* Si (Fd-3m) with Al on 1.56% of the Si sites (7.7×10²⁰ cm⁻³), periodic array of neutral dopants, at the undoped r2SCAN lattice, no spin-orbit coupling: HSE06 on r2SCAN geometries (remark: not checked against measurements) valence band maximum minus Fermi energy for the pristine crystal with an equal number of holes in the rigid-band picture 0.254 eV, D(EF) for rigid bands of the pure host at matched hole density 4.7e+21 per eV per cm³
* Ga-site-doped GaN (P63mc, [Mg]/([Mg]+[Ga]) = 2.78%, N_Mg = 1.2×10²¹ cm⁻³), periodically doped with neutral impurities, r2SCAN cell parameters from before doping, excluding SOC: HSE06 on r2SCAN geometries (remark: not checked against measurements) hole Fermi energy measured down from the top of the valence band 0.157 eV, Fermi level position below the conduction band minimum 3.318 eV
* Ge (Fd-3m) with Al on 0.463% of the Ge sites (2.0×10²⁰ cm⁻³), periodic array of neutral dopants, at the undoped r2SCAN lattice, no spin-orbit coupling, conduction band edge taken at L: LAK on r2SCAN geometries (remark: not checked against measurements) valence band maximum minus Fermi energy for the pristine crystal with an equal number of holes in the rigid-band picture 0.150 eV, D(EF) for rigid bands of the pure host at matched hole density 2.1e+21 per eV per cm³
* Mg-doped InAs (F-43m, 6.6×10²⁰ cm⁻³, 3.7% of In sites substituted), neutral dopants in a periodic supercell, lattice constants fixed at the undoped r2SCAN+rVV10 values, without SOC: HSE06 on r2SCAN geometries (remark: not checked against measurements) E_VBM − EF of the pure host at equal hole concentration with a homogeneous compensating background charge 0.218 eV
* Ga-doped SiGe (F-43m, 3.7×10²⁰ cm⁻³, 1.56% of Si sites substituted), ordered alloy, neutral dopants in a periodic supercell, undoped r2SCAN lattice parameters, without SOC: LAK on r2SCAN geometries (remark: not checked against measurements) hole Fermi energy measured down from the top of the valence band 0.182 eV, Fermi level position below the conduction band minimum 1.243 eV
* SiGe (F-43m) with B on 1.56% of the Ge sites (3.7×10²⁰ cm⁻³), ordered alloy, periodic array of neutral dopants, at the undoped r2SCAN lattice, no spin-orbit coupling: TASK on r2SCAN geometries (remark: not checked against measurements) hole Fermi energy measured down from the top of the valence band 0.210 eV, Fermi level position below the conduction band minimum 1.301 eV
* InAs (F-43m) with Cd on 3.7% of the In sites (6.6×10²⁰ cm⁻³), periodic array of neutral dopants, at the undoped r2SCAN+rVV10 lattice, no spin-orbit coupling: r2SCAN (remark: not checked against measurements) valence band maximum minus Fermi energy for the pristine crystal with an equal number of holes in the rigid-band picture 0.203 eV, D(EF) for rigid bands of the pure host at matched hole density 5e+21 per eV per cm³
* Nb-substituted 2H-MoTe2 (P63/mmc, 12.5% of the Mo sublattice, 1.6×10²¹ dopants/cm³), bulk layered compound, periodic impurities in the neutral charge state, lattice vectors from r2SCAN+rVV10 before doping, SOC off: TASK on r2SCAN+rVV10 geometries (remark: not checked against measurements) valence band maximum minus Fermi energy for the pristine crystal with an equal number of holes in the rigid-band picture 0.224 eV, D(EF) for rigid bands of the pure host at matched hole density 1.6e+22 per eV per cm³
* SiGe (F-43m) with Al on 0.926% of the Si sites (2.2×10²⁰ cm⁻³), ordered alloy, periodic array of neutral dopants, at the undoped r2SCAN lattice, no spin-orbit coupling: r2SCAN (remark: not checked against measurements) E_VBM − EF of the pure host at equal hole concentration with a homogeneous compensating background charge 0.137 eV
* 4H-SiC (P63mc) with B on 2.08% of the Si sites (1.0×10²¹ cm⁻³), periodic array of neutral dopants, site beside 4 C (hexagonal), at the undoped r2SCAN lattice, site symmetry 3m, no spin-orbit coupling: TASK on r2SCAN geometries (remark: not checked against measurements; another form is close in energy, and other methods may prefer it) E_VBM − EF of the pure host at equal hole concentration with a homogeneous compensating background charge 0.167 eV
* Si3Ge in the P-4m2 structure with 3.12% substitution of Ge by Ga (3.8×10²⁰ cm⁻³), ordered alloy, neutral dopants in a periodic supercell, undoped r2SCAN lattice parameters, without SOC: r2SCAN (remark: not checked against measurements) hole Fermi energy measured down from the top of the valence band 0.184 eV, Fermi level position below the conduction band minimum 0.701 eV
* Ga-site-doped GaN (P63mc, [Be]/([Be]+[Ga]) = 2.78%, N_Be = 1.2×10²¹ cm⁻³), periodically doped with neutral impurities, r2SCAN cell parameters from before doping, excluding SOC: HSE06 on r2SCAN geometries (remark: not checked against measurements) hole Fermi energy measured down from the top of the valence band 0.172 eV, Fermi level position below the conduction band minimum 3.303 eV